Computed values

crystal	space group	case	functional	remark	energy relative to the R3 order with 54% unlike pairs [meV/atom]
AlGa$_{2}$InO$_{6}$	R3	R3-type order, 23% pairs of dissimilar atoms	GGA-PBE	doubtful: it includes the strain energy of another functional's geometry	4.760